HBr-covered MgO(100) (0.7 HBr/nm², initially bare), 1.41 nm² surface cell / r2SCAN+rVV10 (remark: from a provisional projection) / mean ICOHP in the starting surface of the oxygen–magnesium back bonds that remain intact, surface O subsequently bonded to 1 added H: -1.44 eV / ⟨ICOHP⟩ of intact O–Mg backbonds, after modification, surface O with 1 added H: -0.94 eV